Crystal	Space group	Case	Theory	Result
1T-hafnium(IV) telluride	-	Rh replacing Hf, 1 out of 9	r²SCAN+D3(BJ)	energy of substitution 2.27 eV
MgLaZn2In	I-4m2	-	HSE06 hybrid DFT	density of states within about 0.2 eV of the Fermi energy 0.459 states/eV per atom